formula; space group; case; functional; remark; result
NbB₂ (niobium diboride); P3̄m1, no. 164; Se substitutional on B (Se_B), 1-in-36 replacement; HSE06; -; DOS within ~0.4 eV of E_F 0.331 states/eV per atom
Ag8 Bi1 Ca2 Sb1; P4̄m2, no. 115; -; PBEsol; -; "DOS within ~0.4 eV of E_F 0.338 states/eV per atom; mixing enthalpy with respect to F4̄3m CaAg₄Bi and F4̄3m CaAg₄Sb -0.806 meV atom⁻¹"
WC-type tantalum nitride; -; Cd substitutional on Ta (Cd_Ta), 1-in-18 replacement; PBEsol; -; DOS within ~0.4 eV of E_F 0.193 states/eV per atom
V-phase Sc₂AlSi₂; -; neutral interstitial B (Bᵢ), 30-atom simulation cell; PBEsol; -; DOS within ~0.4 eV of E_F 0.399 states/eV per atom
Pd1 Te4 Ti1; P3̄m1, no. 164; Co substitutional on Pd (Co_Pd), 1-in-4 replacement; PBEsol; -; DOS within ~0.4 eV of E_F 0.554 states/eV per atom
Al1 Ga1 In4 Zr6; I4/mmm, no. 139; -; r²SCAN+SOC; -; DOS within ~0.4 eV of E_F 0.625 states/eV per atom
Ag2 Cu1 S4 Sb1; I4̄2m, no. 121; P substitutional on S (P_S), 1-in-16 replacement; PBEsol; -; DOS within ~0.4 eV of E_F 0.317 states/eV per atom
C2 Ge1 Nb1; P3m1, no. 156; Ta substitutional on Nb (Ta_Nb) (site 2 of 4), x_Ta = 8.33%; PBEsol; -; DOS within ~0.4 eV of E_F 0.326 states/eV per atom
Ba4 Br2 Pd1 Pt1; P2/m, no. 10; neutral vacant Pt site (Va_Pt), 32-atom simulation cell; r2SCAN; -; DOS within ~0.4 eV of E_F 0.558 states/eV per atom
ScRhNiZn; F-43m; neutral Sc-on-Zn antisite, 32-atom cell; r2SCAN; -; DOS within ~0.4 eV of E_F 0.478 states/eV per atom
CoPt; R3m; Ni substituting for Co (site 3 of 4), 25% Ni; LDA; -; "DOS within ~0.4 eV of E_F 1.276 states/eV per atom; spin polarization near the Fermi level -46.37 %; M_tot per cell 6.851 μ_B; maximum spin magnetic moment on a single atom 1.812 μ_B"
Ba2In3Ga4Sn; P-4m2; neutral In-on-Ga antisite (site 3 of 3), 30-atom cell; PBEsol; -; DOS within ~0.4 eV of E_F 0.336 states/eV per atom
Ti2Cr2GaS8; Imm2; -; r2SCAN; -; "DOS within ~0.4 eV of E_F 0.117 states/eV per atom; spin polarization near the Fermi level 61.11 %; maximum spin magnetic moment on a single atom 2.800 μ_B"
Ba1 F1 Ga1 Sb1; P4/nmm, no. 129; neutral interstitial N (Nᵢ), 32-atom simulation cell; PBEsol; doubtful; DOS within ~0.4 eV of E_F 0.172 states/eV per atom
4H-niobium diselenide; -; Si substitutional on Se (Si_Se) (site 4 of 4), x_Si = 3.12%; optB88-vdW; doubtful: the cells may differ in a second way, such as a distortion that only some of them made, so their differences needn't come from the stated change; DOS within ~0.4 eV of E_F 0.664 states/eV per atom
Ca2 Co1 Ni3 P4; P4̄m2, no. 115; neutral vacant Ca site (Va_Ca), 40-atom simulation cell; r2SCAN; -; "DOS within ~0.4 eV of E_F 0.464 states/eV per atom; spin polarization near the Fermi level -2.13 %; maximum spin magnetic moment on a single atom 1.407 μ_B"
C1 N1 Nb2; P6̄m2, no. 187; neutral N antisite on the C site (N_C), 32-atom simulation cell; PBEsol; -; DOS within ~0.4 eV of E_F 0.374 states/eV per atom
B1 Fe6 Ge2; P6̄2m, no. 189; neutral Fe antisite on the Ge site (Fe_Ge), 27-atom simulation cell; r2SCAN; -; "DOS within ~0.4 eV of E_F 0.502 states/eV per atom; spin polarization near the Fermi level -53.17 %; M_tot per cell 44.98 μ_B; maximum spin magnetic moment on a single atom 2.816 μ_B"
Hf1 In1 Pt4; P2₁/m, no. 11; Fe substitutional on Pt (Fe_Pt) (next to 3 Hf, 1 In and 8 Pt), 1-in-16 replacement; PBEsol; -; "DOS within ~0.4 eV of E_F 0.415 states/eV per atom; spin polarization near the Fermi level -29.84 %; M_tot per cell 2.94 μ_B; maximum spin magnetic moment on a single atom 2.666 μ_B"
As1 Mg2 Ni10 P3; C2, no. 5; -; PBEsol; -; "DOS within ~0.4 eV of E_F 0.573 states/eV per atom; highest Gamma-point phonon wavenumber of the calculated cell 454.7 cm^-1; mixing enthalpy with respect to Immm MgNi₅P₂ and Immm MgNi₅As₂ 3.457 meV atom⁻¹"
Ti2Pt2S3Se5; Pm; P substituting for S (site 3 of 3), 1 in 6; HSE06+D3(BJ); -; DOS within ~0.4 eV of E_F 0.177 states/eV per atom
Ag1 Sn1 Zn1 Zr1; Pmmm, no. 47; neutral Zr antisite on the Zn site (Zr_Zn), 32-atom simulation cell; PBEsol; -; DOS within ~0.4 eV of E_F 0.410 states/eV per atom
C1 N5 Nb4 Ta2; C2/m, no. 12; -; PBEsol; -; "DOS within ~0.4 eV of E_F 0.281 states/eV per atom; isotropic shear modulus μ (Hill approximation) 211.1 GPa; aggregate Young's modulus Y (VRH) 526.0 GPa; ν_VRH 0.245; speed of sound (longitudinal, polycrystalline) 7.634 km s⁻¹; transverse sound velocity v_t of the polycrystalline aggregate 4.434 km s⁻¹"
SrPdAu4; P-6m2; neutral Au vacancy (6-fold site), 36-atom cell; vdW-DF3-opt2; doubtful; DOS within ~0.4 eV of E_F 0.257 states/eV per atom